With DFT-r2SCAN, we obtain for a neutral Sn-on-Pd antisite (site 1 of 3) in Pd5Sn in Cmmm (36-atom cell) a mean radial shift ⟨Δr⟩ of the defect's first neighbours (negative if inward) of 0.022 Å and a largest host-atom relaxation distance of 0.234 Å.

With DFT-r2SCAN, we obtain for a neutral Mg vacancy (site 2 of 4) in Mg9In2Sn in P4/mmm (24-atom cell) a mean radial shift ⟨Δr⟩ of the defect's first neighbours (negative if inward) of -0.036 Å and a largest host-atom relaxation distance of 0.103 Å.

Calculations on neutral antisite Sn on the Se sublattice (SnSe) (site 1 of 3) in Cd$_{4}$SnSe$_{5}$ in C2/m, no. 12 (30 atoms per supercell) with DFT-r2SCAN yield a mean radial shift ⟨Δr⟩ of the defect's first neighbours (negative if inward) of 0.024 Å and a largest host-atom relaxation distance of 0.232 Å.

Calculations on neutral antisite Rb on the Ag sublattice (RbAg) in FrRb$_{2}$Ag$_{3}$Sb$_{2}$ in R-3m, no. 166 (32 atoms per supercell) with DFT-r2SCAN yield a mean radial shift ⟨Δr⟩ of the defect's first neighbours (negative if inward) of 0.589 Å and a largest host-atom relaxation distance of 0.600 Å.

Calculations on a neutral Mo vacancy (VMo) (8-fold site) in Ta$_{2}$WMo$_{2}$ in Fmm2, no. 42 (35 atoms per supercell) with DFT-r2SCAN yield a mean radial shift ⟨Δr⟩ of the defect's first neighbours (negative if inward) of -0.048 Å and a largest host-atom relaxation distance of 0.076 Å.

Calculations on a neutral Ni vacancy (VNi) (site 1 of 3) in PtNi$_{5}$Al$_{6}$ in Pmmm, no. 47 (24 atoms per supercell) with DFT-r2SCAN yield a mean radial shift ⟨Δr⟩ of the defect's first neighbours (negative if inward) of -0.014 Å and a largest host-atom relaxation distance of 0.081 Å.

With rVV10, we obtain for a neutral Te-on-Co antisite in CoTeBr in Pmmn (24-atom cell) a mean radial shift ⟨Δr⟩ of the defect's first neighbours (negative if inward) of 0.302 Å and a largest host-atom relaxation distance of 0.662 Å.

Calculations on a neutral Zr vacancy (site 2 of 2) in Zr3Pd12In in P4/mmm (32-atom cell) with DFT-r2SCAN yield a mean radial shift ⟨Δr⟩ of the defect's first neighbours (negative if inward) of -0.032 Å and a largest host-atom relaxation distance of 0.173 Å.

With DFT-r2SCAN, we obtain for a neutral Zr vacancy (VZr) in ordered Hf$_{0.25}$Zr$_{0.75}$P in Pm-3m, no. 221 (32 atoms per supercell) a mean radial shift ⟨Δr⟩ of the defect's first neighbours (negative if inward) of -0.059 Å and a largest host-atom relaxation distance of 0.060 Å.

With DFT-r2SCAN, we obtain for a neutral In-on-Sr antisite (12-fold site) in Sr9In3O2 in P-3m1 (28-atom cell) a mean radial shift ⟨Δr⟩ of the defect's first neighbours (negative if inward) of 0.167 Å and a largest host-atom relaxation distance of 0.228 Å.

Calculations on neutral antisite Sn on the Au sublattice (SnAu) (11-fold site) in Ca$_{2}$Au$_{3}$Sn$_{2}$ in C2/m, no. 12 (42 atoms per supercell) with DFT-r2SCAN yield a mean radial shift ⟨Δr⟩ of the defect's first neighbours (negative if inward) of 0.070 Å and a largest host-atom relaxation distance of 0.183 Å.

With DFT-r2SCAN, we obtain for a neutral Sc vacancy (VSc) in Sr$_{3}$Sc$_{2}$Cu$_{2}$O$_{5}$Se$_{2}$ in I4/mmm, no. 139 (28 atoms per supercell) a mean radial shift ⟨Δr⟩ of the defect's first neighbours (negative if inward) of 0.092 Å and a largest host-atom relaxation distance of 0.525 Å.

Calculations on a neutral Ga vacancy (VGa) (13-fold site) in BaIr$_{2}$PdGa$_{4}$ in R-3m, no. 166 (32 atoms per supercell) with DFT-r2SCAN yield a mean radial shift ⟨Δr⟩ of the defect's first neighbours (negative if inward) of -0.040 Å and a largest host-atom relaxation distance of 0.179 Å.

Calculations on neutral antisite Ge on the Pt sublattice (GePt) in Ca$_{2}$PtGe$_{2}$ in C2/m, no. 12 (30 atoms per supercell) with DFT-r2SCAN yield a mean radial shift ⟨Δr⟩ of the defect's first neighbours (negative if inward) of 0.047 Å and a largest host-atom relaxation distance of 0.084 Å.

With DFT-r2SCAN, we obtain for neutral antisite Na on the Mg sublattice (NaMg) in KNaMg$_{2}$P$_{2}$ in P4mm, no. 99 (24 atoms per supercell) a mean radial shift ⟨Δr⟩ of the defect's first neighbours (negative if inward) of 0.124 Å and a largest host-atom relaxation distance of 0.135 Å.

With DFT-r2SCAN, we obtain for a neutral O vacancy (VO) in trimanganese tetroxide in I4$_{1}$/a, no. 88 (28 atoms per supercell) a mean radial shift ⟨Δr⟩ of the defect's first neighbours (negative if inward) of -0.049 Å and a largest host-atom relaxation distance of 0.353 Å.

With DFT-PBEsol, we obtain for a neutral Fe vacancy in Na2NiFeF7 in Imma (44-atom cell) (remark: not the ground state) a mean radial shift ⟨Δr⟩ of the defect's first neighbours (negative if inward) of 0.504 Å and a largest host-atom relaxation distance of 1.028 Å.

With DFT-r2SCAN, we obtain for a neutral La vacancy in LaTlSe2 in R-3m (28-atom cell) a mean radial shift ⟨Δr⟩ of the defect's first neighbours (negative if inward) of 0.303 Å and a largest host-atom relaxation distance of 0.305 Å.

Calculations on a neutral Co vacancy (VCo) in MoCoGa in I4mm, no. 107 (27 atoms per supercell) with DFT-PBEsol yield a mean radial shift ⟨Δr⟩ of the defect's first neighbours (negative if inward) of -0.031 Å and a largest host-atom relaxation distance of 0.115 Å.

Calculations on a neutral Pd vacancy (VPd) (5-fold site) in Pd$_{5}$Sn$_{7}$ in I4mm, no. 107 (36 atoms per supercell) with DFT-r2SCAN yield a mean radial shift ⟨Δr⟩ of the defect's first neighbours (negative if inward) of -0.229 Å and a largest host-atom relaxation distance of 0.303 Å.

Calculations on a neutral Sc vacancy (site 1 of 2) in Sc3Mn2PdGe3 in Amm2 (36-atom cell) with DFT-PBEsol (remark: not the ground state) yield a mean radial shift ⟨Δr⟩ of the defect's first neighbours (negative if inward) of -0.033 Å and a largest host-atom relaxation distance of 0.481 Å.

Calculations on neutral antisite Al on the Ni sublattice (AlNi) in Co$_{2}$NiAgAl$_{4}$ in Cmmm, no. 65 (32 atoms per supercell) with DFT-r2SCAN (remark: doubtful: the result may have an error that comes from the set-up or the analysis) yield a mean radial shift ⟨Δr⟩ of the defect's first neighbours (negative if inward) of 0.026 Å.

Calculations on neutral antisite Ni on the Ti sublattice (NiTi) in HfTiMoNi in F-43m, no. 216 (32 atoms per supercell) with DFT-r2SCAN yield a mean radial shift ⟨Δr⟩ of the defect's first neighbours (negative if inward) of -0.006 Å and a largest host-atom relaxation distance of 0.033 Å.

With DFT-r2SCAN, we obtain for a neutral Pt-on-Hf antisite in Hf2MoPt in P4/mmm (32-atom cell) a mean radial shift ⟨Δr⟩ of the defect's first neighbours (negative if inward) of -0.015 Å and a largest host-atom relaxation distance of 0.139 Å.